According to r2SCAN+U, the (001) surface of SrV2O5 in Pmmn (ending in 2 O over Sr, from the bulk band edges) has an ionization potential of 4.5 eV.
According to DFT (r2SCAN), the (101) surface of Sr2Sn in Pnma (ending in Sn over Sr, from the bulk band edges) has an ionization potential of 3.0 eV.
According to hybrid DFT (HSE06), a CaBi$_2$O$_6$(10-11) slab in P-31m (outermost layer O, subsurface O and Bi, from the bulk band edges) has an ionization potential of 8.6 eV.
According to DFT (r2SCAN), the (010) surface of ZnAu2F8 in P21/c (ending in F over AuF2 (out of AuF3), F (out of AuF3) and Zn, from the bulk band edges) has an ionization potential of 8.8 eV.